DFT results

CdO (space group No. 225) by LDA -> longitudinal speed of sound in a polycrystal 5.221 km/s, transverse speed of sound in a polycrystal 2.457 km/s, elastic Debye temperature 354.3 K; vs expt.: Debye temperature = 255 K (NaCl type, 298 K, diffraction, X-ray Debye-Waller factors)
HfZrC2 (space group P4/mmm) by PBEsol -> longitudinal speed of sound in a polycrystal 7.059 km/s, transverse speed of sound in a polycrystal 4.304 km/s, elastic Debye temperature 610.4 K
zinc-blende GaSb (space group No. 216), P = 2 GPa by PET-OMAD-S (machine-learned potential) -> longitudinal speed of sound in a polycrystal 3.991 km/s, transverse speed of sound in a polycrystal 2.126 km/s, elastic Debye temperature 234.4 K; vs expt.: GaSb (F-43m) at ambient pressure: longitudinal speed of sound = 4.26 km/s (298 K), transverse speed of sound = 2.52 km/s; GaSb (sphalerite, F-43m) at ambient pressure: Debye temperature = 265.5 K (from elastic constants, from elastic moduli, at 0 K)
antifluorite Na₂Te by PET-OMAD-S (machine-learned potential) -> longitudinal speed of sound in a polycrystal 3.243 km/s, transverse speed of sound in a polycrystal 1.774 km/s, elastic Debye temperature 185.9 K
AlBP₂ (space group No. 156), biaxially strained by +0.5% in the (112̄0) plane by PBEsol -> longitudinal speed of sound in a polycrystal 8.772 km/s, transverse speed of sound in a polycrystal 5.248 km/s, elastic Debye temperature 687.9 K
NaLi5Sb2 (space group P3m1) by PBE -> longitudinal speed of sound in a polycrystal 4.263 km/s, transverse speed of sound in a polycrystal 2.611 km/s, elastic Debye temperature 308.7 K
ZrTi3C4 (space group Pm-3m) by PBEsol -> longitudinal speed of sound in a polycrystal 9.461 km/s, transverse speed of sound in a polycrystal 5.722 km/s, elastic Debye temperature 854.7 K
zinc-blende CdTe by PBEsol -> longitudinal speed of sound in a polycrystal 3.230 km/s, transverse speed of sound in a polycrystal 1.560 km/s, elastic Debye temperature 160.5 K; vs expt.: longitudinal speed of sound = 3.4 km/s (zincblende, 300 K), transverse speed of sound = 1.7 km/s (zincblende, 300 K), Debye temperature = 158 K (sphalerite, best fit to thermal property data)
C₂GeSi (space group No. 115), uniaxial strain ε = +0.5% along [001] by PBEsol -> longitudinal speed of sound in a polycrystal 9.544 km/s, transverse speed of sound in a polycrystal 5.984 km/s, elastic Debye temperature 879.3 K
AlIn₃N₄ (space group No. 8) by PBEsol -> longitudinal speed of sound in a polycrystal 6.101 km/s, transverse speed of sound in a polycrystal 3.198 km/s, elastic Debye temperature 440.6 K
B₆TaZr₂ (space group No. 166) by PBEsol -> longitudinal speed of sound in a polycrystal 8.455 km/s, transverse speed of sound in a polycrystal 5.340 km/s, elastic Debye temperature 820.5 K
L12 CuPd₃ by PBEsol -> longitudinal speed of sound in a polycrystal 4.904 km/s, transverse speed of sound in a polycrystal 2.308 km/s, elastic Debye temperature 322.3 K
OZn (space group No. 216) by PET-OMAD-S (machine-learned potential) -> longitudinal speed of sound in a polycrystal 5.824 km/s, transverse speed of sound in a polycrystal 2.593 km/s, elastic Debye temperature 382.7 K; vs expt.: OZn (P63mc): transverse speed of sound = 2.72 km/s, Debye temperature = 416 K; OZn (hexagonal, point group 6mm, P63mc): longitudinal speed of sound = 6400 m/s, or 6.4 km/s (single crystal, extensional mode)
rock-salt CsF (space group Fm-3m) by LDA -> longitudinal speed of sound in a polycrystal 3.111 km/s, transverse speed of sound in a polycrystal 1.519 km/s, elastic Debye temperature 175.2 K; vs expt.: Debye temperature = 245 K (from measurements near half the Debye temperature)
Nb₃W (space group No. 225) by PBEsol -> longitudinal speed of sound in a polycrystal 4.959 km/s, transverse speed of sound in a polycrystal 2.047 km/s, elastic Debye temperature 268.7 K
TaRuSb (space group F-43m) by PBEsol -> longitudinal speed of sound in a polycrystal 5.034 km/s, transverse speed of sound in a polycrystal 2.549 km/s, elastic Debye temperature 318.0 K
HfOS (space group No. 198) by PET-OMAD-S (machine-learned potential) -> longitudinal speed of sound in a polycrystal 5.094 km/s, transverse speed of sound in a polycrystal 2.606 km/s, elastic Debye temperature 353.4 K
As₂BGa (space group No. 115), uniaxial strain ε = -1.2% along [110] by PBEsol -> longitudinal speed of sound in a polycrystal 5.915 km/s, transverse speed of sound in a polycrystal 3.538 km/s, elastic Debye temperature 446.7 K
Ba₃Sr (space group No. 225) by PBEsol -> longitudinal speed of sound in a polycrystal 2.225 km/s, transverse speed of sound in a polycrystal 1.294 km/s, elastic Debye temperature 111.5 K
AlGaSb₂ (space group No. 115), biaxially strained by +1.2% in the (001) plane by PBEsol -> longitudinal speed of sound in a polycrystal 4.315 km/s, transverse speed of sound in a polycrystal 2.485 km/s, elastic Debye temperature 266.9 K
D022 Ga₃Ta by r2SCAN -> longitudinal speed of sound in a polycrystal 5.030 km/s, transverse speed of sound in a polycrystal 2.954 km/s, elastic Debye temperature 390.6 K
Ag₃LiMg₂ (space group No. 164) by PBEsol -> longitudinal speed of sound in a polycrystal 3.986 km/s, transverse speed of sound in a polycrystal 2.012 km/s, elastic Debye temperature 261.5 K
IrRh (space group No. 123) by PBEsol -> longitudinal speed of sound in a polycrystal 5.925 km/s, transverse speed of sound in a polycrystal 3.429 km/s, elastic Debye temperature 472.7 K
TaV₃ (space group No. 225) by PBEsol -> longitudinal speed of sound in a polycrystal 5.053 km/s, transverse speed of sound in a polycrystal 2.017 km/s, elastic Debye temperature 280.9 K